Crystal  Symmetry  System  Functional  Result
Cu4BC3N2  P3m1  -  r2SCAN+rVV10  V/N 8.7 Å3/atom
RbLa4InTe4  C2/m, No. 12  (10-2) face  r2SCAN+rVV10  γ_surf 0.55 J m⁻²
CrRu12Ge10As  P3, No. 143  -  r2SCANh  formation energy from the elements -0.29 eV atom⁻¹
Rb4NaTiWO3F9  Pm, No. 6  (11-1) face  r2SCAN meta-GGA  γ_surf 0.26 J m⁻²